{"formula": "Pb2Sc2O5 (lead scandium oxide)", "sg": "Pbam", "case": "6 GPa", "xc": "OFR2", "volume per atom [Å^3/atom]": 14}